formula	case	theory	remark	pre-modification mean ICOHP of the Ru-Ru back bonds that survive, at surface Ru that becomes bonded to 3 added O [eV]	ICOHP_avg,after of retained Ru–Ru back bonds for surface Ru coordinated by 3 added O [eV]
O-adsorbed Ru(0001) (θ = 15.9 O/nm², initially adsorbate-free surface)	periodic surface cell, 0.76 nm² in area	r2SCAN+rVV10	from a provisional projection	-1.57	-1.19